First-principles data

| crystal | space group | functional | remark | energy relative to the Fmm2 ordering [meV atom⁻¹] |
|---|---|---|---|---|
| Ag2 Ga1 Sb1 Te4 | Ama2, no. 40 | DFT (r2SCAN) | - | 27.48 |
| Hg1 Li2 S2 Sn1 Te2 | P1, no. 1 | hybrid DFT (HSE06) | doubtful: it includes the strain energy of another functional's geometry | 41.40 |